r²SCAN+D4 predicts that the (3 1 0) facet of Y$_4$As$_3$ (I$\bar{4}$3d, no. 220) has an E$_{surf}$ of 1.15 J/m^2.